Calculated properties

RuCu in Pm-3m, No. 221
functional: r²SCAN
formation energy from the elements: 0.45 eV atom⁻¹

MoNi3 in Pm-3n
functional: r²SCAN
formation energy from the elements: 0.00 eV atom⁻¹

Y4CGa2 in I4/mmm, No. 139
functional: HSE06
remark: doubtful: it includes the strain energy of another functional's geometry
formation energy from the elements: -0.57 eV atom⁻¹

NaAuTe in P63/mmc
functional: PBEsol
formation energy from the elements: -0.46 eV atom⁻¹

MgHfNbAg in P4mm, No. 99
functional: PET-MAD-S 1.6 (machine-learned potential)
formation energy from the elements: 0.04 eV atom⁻¹

TaMnRh6 in P4/mmm, No. 123
functional: PBEsol
formation energy from the elements: -0.35 eV atom⁻¹

Cu2Se3 in R-3m, No. 166
functional: r²SCAN+D3(BJ)
formation energy from the elements: -0.04 eV atom⁻¹

K2NiH4 in I4/mmm, No. 139
functional: AM05
formation energy from the elements: -0.18 eV atom⁻¹